{"formula": "P2 surface species on a RuAl(100) slab with aluminum termination", "xc": "rev-vdW-DF2", "minimum bond length from adsorbed-species phosphorus to surface aluminum [angstrom]": 2.34, "minimum bond length from adsorbed-species phosphorus to surface ruthenium [angstrom]": 2.85, "length of the P–P bond in the adsorbed state [angstrom]": 2.23}